With HSE06 hybrid DFT, we obtain for a (11-20)-oriented surface of ordered Hf0.5Ti0.5NiSi (R3m) (7.9 Å film) an electron affinity of 3.72 eV.